* a-SiO2 surface, OH coverage 4.1 nm⁻², reaction O-H* + SiMe3(NHSiMe3) → O-SiMe3* + SiMe3(NH2) (first ligand exchange), 1.45 nm² cell: r2SCAN+rVV10 (remark: one patch of a glass that a learned potential made) length of the newly formed Si-O bond in the product 1.69 Å, length of the newly formed H-O bond in the product 0.97 Å
* amorphous InGaZnO4 of low density (5.53 g/cm³), Zn atom (bonded to 4 O at 1.86 to 2.04 Å), defect-free, quenched sample 8: DFT-r2SCAN (remark: such values missed their lab check; a learned potential made the glass) C_Q(⁶⁷Zn) -27.3 MHz, η (EFG) 0.64